Computed values

Task: estimate the r2SCAN+rVV10//rev-vdW-DF2 result for the surface reaction cyclo[CH(CH<sub>2</sub>CH<sub>3</sub>)CH<sub>2</sub>CH<sub>2</sub>CH<sub>2</sub>CH<sub>2</sub>CH<sub>2</sub>](ads) → cyclo[C(CH<sub>2</sub>CH<sub>3</sub>)CH<sub>2</sub>CH<sub>2</sub>CH<sub>2</sub>CH<sub>2</sub>CH<sub>2</sub>](ads) + H(ads) on Ru(10-11) (remark: the same calculation in rev-vdW-DF2 missed its lab check).
Answer: E<sub>TS</sub> − E<sub>IS</sub>, with the adsorbed reactant as initial state 0.82 eV and apparent activation barrier, referenced to the gas-phase reactant -0.38 eV

Q: What does optB88-vdW//rev-vdW-DF2 give for Mo(c-CCHCHCHCHCH)(CO)3* → Mo(CO)3* + c-CCHCHCHCHCH* on Mo(110) (remark: the same calculation in rev-vdW-DF2 missed its lab check)?
A: The E<sub>TS</sub> − E<sub>IS</sub>, with the adsorbed reactant as initial state is 0.51 eV.